compound & space group & system & method & remark & result \\
\hline
BaBiHMg & P3m1, No. 156 & (11$\bar{2}$0) surface, 12.0 Å film & HSE06 & - & E$_{surf}$ 0.57 J m⁻² \\
AgCo$_{2}$Ni & I4/mmm, No. 139 & (100) surface, 5.4 Å film & HSE06 & doubtful & work function Φ 4.12 eV \\
spinel Mg$_{2}$O$_{4}$V & - & rhenium substitutional on magnesium ($\mathrm{Re_{Mg}}$), 1 in 8 & PBEsol & doubtful & N(E) within ~0.4 eV of E$_{F}$ 0.396 states/eV per atom; spin polarisation in the vicinity of the Fermi level 77.67 %; net spin magnetization integrated over the cell 3.001 μ_B; max. atomic spin moment m$_{s}$ 0.842 μ_B \\
GaLa$_{2}$Te & R$\bar{3}$m, No. 166 & (11$\bar{2}$0) surface, 10.8 Å film & r2SCAN+SOC & doubtful: it includes the strain energy of another functional's geometry & E$_{surf}$ 0.88 J m⁻² \\